Computed values

r²SCAN-L run on B2 CoGa in Pm-3m, No. 221 finished: DOS within ~0.2 eV of E_F = 0.693 states/eV per atom, ⟨v_F⟩ = 2.558 10⁵ m/s
PET-OMAD-S (machine-learned potential) run on Cd2PbHgSTe3 in Pm finished: Debye temperature Θ_D from the average sound velocity = 105.8 K
HISS run on YNi3Ga2 in Cmmm, No. 65 finished: computed band gap = 0.00 eV
r²SCAN run on Rb2PdClF2Br in Amm2 (remark: doubtful) finished: hole effective mass m_h* harmonically averaged over directions = 2.071 m_0
HSE12 run on Ag2HgGeSe4 in I-42m finished: electron effective mass m* = 0.09 m_0
B3LYP run on Cu3VS3Se in R3m, No. 160 finished: computed band gap = 2.25 eV
HSE run on Sr2PdPtAs2 in Pc, No. 7 finished: DOS within ~0.4 eV of E_F = 0.338 states/eV per atom, SrPtAs–SrPdAs mixing energy (I41md endmembers as reference) = -3.797 meV atom⁻¹
DFT-LDA run on Cu3BiS4 in I-42m, No. 121 finished: DOS within ~0.2 eV of E_F = 0.622 states/eV per atom
HSE run on Pd4PtAg4 in I4/mmm, No. 139, uniaxially strained by +2% along [001], zero transverse strain finished: computed band gap = 0.00 eV
MACE-MPA-0 (machine-learned potential) run on InAl5P3Sb3 in P3m1 finished: G_VRH = 25.81 GPa, VRH-averaged elastic modulus E = 68.28 GPa, elastic modulus C11 = 102.2 GPa, elastic modulus C12 = 44.97 GPa, elastic modulus C13 = 42.25 GPa, elastic modulus C33 = 114.9 GPa
GGA-PBEsol run on Sr3SSe2 in Immm finished: lowest zone-centre optic mode frequency (negative when imaginary) = 90.99 cm⁻¹, ε_∞ (isotropic average) = 5.236, n_avg (long-wavelength limit, mean over directions) = 2.288
DFT-LDA run on Ni3Sb in P6_3/mmc, No. 194 finished: DOS within ~0.4 eV of E_F = 0.815 states/eV per atom
GGA-PBEsol run on BSi2P in I-42d, -1.2% uniaxial strain along [100] (remark: doubtful: the gap is so narrow that the bands may be crossed or inverted) finished: computed band gap = 0.14 eV
r²SCAN run on B7N5P2 in I-4m2, No. 119 finished: lattice parameter along the a axis = 2.749 angstrom, cell length c = 27.37 angstrom, crystal density = 3.333 g cm⁻³, mean nearest-neighbour (NN) spacing = 1.659 angstrom
M08-SO run on GaAl5P6 in P-4m2, No. 115, under 3 GPa pressure finished: computed band gap = 4.03 eV
PET-MAD-S 1.6+D3(BJ) (machine-learned potential) run on SrBaNBr in R-3m finished: lowest zone-centre optic mode frequency (negative when imaginary) = 39.95 cm⁻¹
rVV10 run on Se4I4Br3Cl in P1, No. 1 finished: electron effective mass m* = 0.73 m_0
PBEsol+D3(BJ) run on Ga3AlPAs3 in Amm2, No. 38, +0.75% isotropic strain within the (001) plane finished: cell volume per atom = 22.0 A^3/atom
GGA-PBEsol run on Li2Al2Se3Te in C2 finished: hole effective mass m_h* harmonically averaged over directions = 0.526 m_0, G_VRH = 15.81 GPa, VRH-averaged elastic modulus E = 41.42 GPa, polycrystalline Poisson's ratio ν (Hill average) = 0.310, longitudinal sound velocity v_l (polycrystalline) = 3.951 km/s
GGA-PBEsol run on In2S3 in R-3c, -3% biaxial strain in the (11-20) plane finished: lowest zone-centre optic mode frequency (negative when imaginary) = 60.78 cm⁻¹
r²SCAN run on Sc2B2O4SeS in Cm, No. 8 finished: computed min. direct gap = 2.352 eV
r²SCAN run on ordered BeS0.5Se0.5 in I-42d, No. 122, +0.8% strain applied along the [100] axis finished: cell volume per atom = 15.9 A^3/atom
HSE06+D3(BJ) run on Zr3TiSe2Te6 in P2/m, +1% biaxial strain in the (001) plane finished: DOS within ~0.4 eV of E_F = 0.216 states/eV per atom, energy relative to the unstrained structure = 1.478 meV atom⁻¹, ⟨σ_∥⟩ (tension positive) = 0.905 GPa
r²SCAN0 run on MgAgGaSe3 in Cm finished: computed band gap = 2.24 eV
r²SCAN run on CuIn2AsSe2 in I-4m2, No. 119, +1.5% isotropic strain within the (001) plane finished: perpendicular strain ε_⊥ along the (001) normal = -1.940 %
HSE run on TaAu2 in P6/mmm, No. 191 finished: computed band gap = 0.00 eV
MS-B86bl run on Ag4SrAs2 in R-3m finished: DOS within ~0.2 eV of E_F = 0.110 states/eV per atom
HSE run on AlGa2SbO7 in Cm, No. 8 finished: computed min. direct gap = 3.732 eV
HSE06+D3 run on ordered Si0.5Ge0.5Cl2 in Pmn2_1, No. 31, +1% isotropic strain within the (100) plane finished: computed min. direct gap = 2.966 eV, energy relative to the unstrained structure = 0.011 meV atom⁻¹, ⟨σ_∥⟩ (tension positive) = 0.118 GPa
HISS run on W2IrNi in Pmm2, No. 25 finished: cell volume per atom = 13.8 A^3/atom
HISS run on Nb3AlCN in P-3m1, No. 164 finished: DOS within ~0.4 eV of E_F = 0.321 states/eV per atom
HSE06+D3(BJ) run on Hf2TiSe6 in P-3m1, No. 164, at the lattice parameters of Hf2TiS6 finished: lowest zone-centre optic mode frequency (negative when imaginary) = 38.07 cm⁻¹